| compound | symmetry | case | theory | remark | result |
|---|---|---|---|---|---|
| orthorhombic Zn3Cd2In2S8 | F222 | -3.6% biaxial strain parallel to (001) | HSEsol | - | lowest optical phonon at the zone centre (negative if imaginary) 36.63 cm⁻¹ |
| hexagonal Rb2NaP | P63/mmc | +1.5% biaxial strain parallel to (0001) | LDA | - | lowest optical phonon at the zone centre (negative if imaginary) 53.93 cm⁻¹ |
| α-NSe | - | pressurized to 1 GPa | HSE06+D3(BJ) | - | lowest optical phonon at the zone centre (negative if imaginary) 45.36 cm⁻¹ |
| orthorhombic BiGaTe3 | Cmc21 | - | HSE06+D3(BJ) | - | lowest optical phonon at the zone centre (negative if imaginary) 18.66 cm⁻¹ |
| tetragonal BeLiVO4 | I-4 | +1.5% biaxial strain parallel to (100) | r2SCAN | - | lowest optical phonon at the zone centre (negative if imaginary) 223.8 cm⁻¹; mean electronic relative permittivity 3.320; long-wavelength refractive index (mean over directions) 1.822 |
| rhombohedral PdAu2Sn4 | R-3m | - | PET-MAD-S 1.6 (machine-learned potential) | - | lowest optical phonon at the zone centre (negative if imaginary) 26.26 cm⁻¹ |
| S | Cmme | at 1.5 GPa | PET-OMat-S+D3(BJ) (machine-learned potential) | doubtful: it relaxed to a cell whose proportions differ from the given one's by over 8% | lowest optical phonon at the zone centre (negative if imaginary) 126.1 cm⁻¹ |
| tetragonal MgIn2Se4 | I-42m | +1.6% biaxial strain in (110), no Poisson relaxation | PET-MAD-S 1.6 (machine-learned potential) | - | lowest optical phonon at the zone centre (negative if imaginary) 65.55 cm⁻¹ |
| trigonal GaAl3As3Sb | P3m1 | +2.4% biaxial strain in (0001), no Poisson relaxation | PET-MAD-S 1.6 (machine-learned potential) | - | lowest optical phonon at the zone centre (negative if imaginary) 48.76 cm⁻¹ |
| molybdite (MoO3) | - | - | r2SCAN+rVV10 | - | lowest optical phonon at the zone centre (negative if imaginary) 50.53 cm⁻¹ |
| orthorhombic PtSi2 | Pnnm | - | MACE-MPA-0 (machine-learned potential) | - | lowest optical phonon at the zone centre (negative if imaginary) 94.93 cm⁻¹ |
| CdHgZn2S4 | P-42m | +5.4% shear strain between [110] and [001] | HSE06 | - | lowest optical phonon at the zone centre (negative if imaginary) 44.53 cm⁻¹ |